Calculations on chabazite-type SiO2 with 6 bridging CF2 groups with PBE-D3 yield a volumetric elastic modulus of 29.9 GPa, an ε(0) of 3.22 and a density of 1.82 g/cc.

With PBE-D3, we obtain for the SiGeO4 cancrinite framework with 12 CF2 units in bridging positions a volumetric elastic modulus of 36.4 GPa, an ε(0) of 3.91 and a density of 2.56 g/cc.